Calculated properties

Formula & Space group & System & Functional & Remark & Work function φ [eV] & observed \\
\hline
trigonal Nb₂TaHfN₄(112̄0) surface & #156 & slab thickness = 6.0 Å & DFT (PBE) & - & 3.92 & - \\
orthorhombic NiSi (nickel monosilicide) & #59 & (010) face, slab thickness = 4.9 Å & r2SCAN meta-GGA & - & 4.65 & NiSi (Pnma): work function = 4.7 eV \\
rhombohedral Al₄Ti(112̄0) surface & #166 & slab thickness = 7.3 Å & DFT (PBEsol) & - & 3.81 & - \\
Ge2Al2S5 & P-3m1 & sheet, 2 layers & DFT (PBEsol) & - & 5.36 & - \\
δ1-molybdenum mononitride(112̄0) surface & - & slab thickness = 7.2 Å & DFT (PBEsol) & - & 4.46 & MoN (phase not stated): work function = 5.33 eV (capacitor top electrode material) \\
orthorhombic nickel monogermanide(100) surface & #62 & slab thickness = 5.3 Å & DFT (PBEsol) & - & 4.47 & - \\
PdNiGeSi & P21/m & (010) surface, 6.9 Å film & DFT (PBE) & - & 4.56 & - \\
ScVC2 & R-3m & (11-20) surface, 6.1 Å film & DFT (PBE) & - & 3.35 & - \\
HfZrC & Pmn21 & (100) surface, 10.0 Å film & DFT-LDA & - & 3.36 & - \\
NbTaC & - & (112̄0) slab, approximately 9 Å thick & r2SCAN meta-GGA & - & 3.45 & - \\
orthorhombic TiHfN(100) surface & #31 & slab thickness = 4.7 Å & AM05 & - & 2.92 & - \\
Nb & Im-3m & (001) surface, 6.6 Å film & r2SCAN meta-GGA & - & 3.61 & work function = 4.02 eV (bcc, single crystal, (001) face) \\
β-brass (ZnCu) & #221 & (110) face, slab thickness = 12.4 Å & DFT (PBEsol) & - & 4.82 & - \\
InN (indium(III) nitride) & - & (110) slab, approximately 8 Å thick, with Al on the outermost In sites & DFT (PBEsol) & - & 5.07 & - \\
monoclinic Ag₃O₄ (trisilver tetroxide) & #14 & (010) face, slab thickness = 13.8 Å & DFT (PBEsol) & - & 6.14 & - \\
Zr2AlC MAX phase & P63/mmc & (11-20) surface, 8.2 Å film & DFT (PBE) & - & 2.39 & - \\
monoclinic IrTiSi₂(001) surface & #11 & slab thickness = 18.1 Å & r²SCAN+rVV10 & - & 5.04 & - \\
monoclinic ordered Hf₀.₅Ti₀.₅Si(010) surface & #11 & slab thickness = 3.7 Å & DFT (PBE) & - & 4.13 & - \\
trigonal Cu₉Au₂Pt(0001) surface & #164 & slab thickness = 19.2 Å & DFT (PBEsol) & - & 5.10 & - \\
rock-salt ZrN & Fm-3m & (001) surface, 11.5 Å film & DFT (PBE) & - & 2.34 & ZrN (Fm-3m): work function = 3.9 eV \\
rhombohedral PbTh(112̄0) surface & #166 & slab thickness = 3.5 Å & r2SCAN meta-GGA & - & 3.29 & - \\
orthorhombic FeAs₂ (iron diarsenide) & #58 & (010) face, slab thickness = 17.6 Å & DFT (PBE) & doubtful & 4.77 & - \\
B2 RuTi(110) surface & #221 & slab thickness = 8.7 Å & DFT (PBE) & - & 4.55 & - \\
Rh & Fm-3m & (311) surface, 6.8 Å film & BLYP & - & 4.27 & Rh (Fm-3m): work function = 4.98 eV (thermionic emission) \\
hexagonal Al₂CuAg(112̄0) surface & #187 & slab thickness = 5.7 Å & DFT (PBE) & - & 4.23 & - \\
tetragonal ZrCo₂Si₂(100) surface & #139 & slab thickness = 7.4 Å & DFT (PBE) & - & 4.50 & - \\
AuGa & Pnma & (100) surface, 6.2 Å film & DFT-LDA & - & 4.65 & - \\
rhombohedral Hg₂PBr & #160 & freestanding sheet, 3L & PBE+D3(BJ) & doubtful & 5.17 & - \\
C40 tantalum disilicide(0001) surface & #180 & slab thickness = 10.9 Å & vdW-DF-cx & - & 4.32 & TaSi2 (P6222): work function = 4.71 eV (298 K) \\
VTaC2 & - & (11-20) film, about 9 Å thick ({110} on the underlying cubic axes) & WC & - & 3.94 & - \\
tetragonal ordered Hf₀.₅Ti₀.₅N(110) surface & #123 & slab thickness = 10.9 Å & DFT (PBE) & - & 2.40 & - \\
C49-titanium disilicide(100) surface & - & slab thickness = 8.9 Å & DFT (PBE) & - & 4.49 & TiSi2 (Fddd): work function = 4 eV \\